Computed values

Within DFT-PBEsol, Ga$_2$AlN$_3$ in I-4m2 (+1.6% uniaxial deformation along [110], cell otherwise fixed) is found to have an E$_{strain}$ of 2.337 meV/atom and a tension-positive uniaxial stress of 4.411 GPa.
SnGe5 in P-4m2 was studied in DFT-PBEsol, where its lowest optical-branch frequency at the BZ center (negative for an imaginary mode) equals 42.10 cm^-1, its average lattice thermal conductivity at room temperature equals 18.34 W m⁻¹ K⁻¹, its basal-plane (⊥ c) lattice thermal conductivity at room temperature equals 20.69 W m⁻¹ K⁻¹, its c-axis lattice thermal conductivity at room temperature equals 13.63 W m⁻¹ K⁻¹ and its lattice thermal conductivity (κ$_{xx}$ + κ$_{yy}$ + κ$_{zz}$)/3 at room temperature with one isotope per element equals 19.68 W m⁻¹ K⁻¹.
CuCd2GaS4 in I-4 was studied in PET-OMAD-S (machine-learned potential), where its atomic volume equals 21.2 A^3/atom.
Within DFT (r2SCAN), MgGaBi in F-43m is found to have a volumetric mass density of 6.302 g/cm^3, an average nearest-neighbour interatomic distance of 2.960 Å, a unit-cell parameter a of 6.835 Å and an average nearest-neighbor distance at the 4-coordinate Ga site of 2.960 Å.